DFT results

Ca1 I6 Sr2 (C2/m), two-dimensional crystal, 1L; LDA; theoretical energy gap 3.97 eV
Al2 Rb2 S3 Se1 (Pm); AM05; theoretical energy gap 3.17 eV
CrTiHfN3 (P3m1), (11-20) surface, 9.2 Å film; HSE06 (remark: not the ground state); theoretical energy gap 0.00 eV
Bi1 Lu2 O8 V1 (I-4); r²SCAN+rVV10; theoretical energy gap 2.32 eV
ScRh2Si (I4/mmm), (100) surface, 8.2 Å film; mBEEF; theoretical energy gap 0.00 eV
Ag1 Pd1 Zr1 (P63/mmc); HSE12s; theoretical energy gap 0.00 eV
Cr8 Mo1, slab cut parallel to the (101) plane, parent-cubic {310} orientation, with a thickness of about 8 Å; HLE17; theoretical energy gap 0.00 eV
Al1 Nb6 Pt1 (Pm-3); HSE06; theoretical energy gap 0.00 eV